* UNa2I6 (space group R-3): HSEsol total magnetic moment per atom 0.22 μB/atom
* V2NbWTe8 (space group Pmm2): r2SCAN+rVV10 total magnetic moment per atom 0.14 μB/atom
* CuCo2Ru3 (space group Amm2), (010) slab, d_slab = 7.9 Å: DFT (r2SCAN) total magnetic moment per atom 0.92 μB/atom
* Fe2Co3Ge (space group P-3m1), (10-10) surface, 13.8 Å film: DFT (LDA) total magnetic moment per atom 1.53 μB/atom
* Cu2YO4 (space group I4_1/a): DFT (PBEsol) total magnetic moment per atom 0.12 μB/atom
* Ni2Co5 (space group C2/m), (001) slab, d_slab = 10.8 Å: DFT (PBEsol) total magnetic moment per atom 1.41 μB/atom
* ZrMnP (space group Pnma), (010) surface, 5.4 Å film: DFT (r2SCAN) total magnetic moment per atom 1.07 μB/atom
* Cu2Ag3Co (space group C2/m), (110) slab, d_slab = 10.3 Å: r2SCAN+rVV10 total magnetic moment per atom 0.34 μB/atom